DFT results

moly disulfide, primary knock-on molybdenum atom, 2H stacking, CN = 6 (S), N = 150 atoms, T = 0 K, lattice from r2SCAN+rVV10, recoil tilted ~3° from [-1010], 38° from the vector to a bonded atom, impact parameter b = 1.5 Å for the S 1.9 Å downrange, E_PKA = 51.4 eV, single run by r²SCAN molecular dynamics → number of surviving Mo vacancies 1, number of surviving S vacancies 0.00, final count of defect atoms (interstitials + shifted atoms + antisites) 3, N_repl (same-species replacements) 1, final displacement of the primary knock-on atom 1.8 Å